crystal & system & functional & remark & lg(k$_{fwd}$/s⁻¹) at 200 °C & lg(k$_{fwd}$/s⁻¹) at 300 °C & lg(k$_{fwd}$/s⁻¹) at 400 °C \\
\hline
reaction Mo((CH$_3$)$_3$CN)2Cl$_2$* → Mo((CH$_3$)$_3$CN)2Cl* + Cl* on Mo(110) precovered with 14.3 Zn per nm² & surface cell area 1.75 nm² & harmonic transition-state theory on r²SCAN+rVV10//rev-vdW-DF2 & the same calculation in rev-vdW-DF2 missed its lab check on clean surfaces' barriers; an adsorbed state may be short-lived; may be too fast, as any rise to the separated fragments isn't counted & 12.2 & 12.3 & 12.3 \\
reaction Ru(dmpd)2* → Ru(CH3C(CH)CHC(CH2)CH3)(dmpd)* + H* on Ru(10-15) precovered with 1.2 dmpd per nm² & 1.69 nm² cell, dmpd: 2,4-dimethylpentadienyl & harmonic transition-state theory on RPBE//rev-vdW-DF2 & an adsorbed state may be short-lived; may be too fast, as any rise to the separated fragments isn't counted; the reactant is unbound in this method, so this means little & 10.9 & 11.3 & 11.6 \\